Simulation summary

With ωB97M-V//ωB97X-D3(BJ), we obtain for gaseous Co(acac)(C4H6)⁺ (quartet, cation of: (acetylacetonato)(butadiene)cobalt) (remark: a ground state's spin is unsure) a ΔEel(quartet → doublet) of 0.09 eV.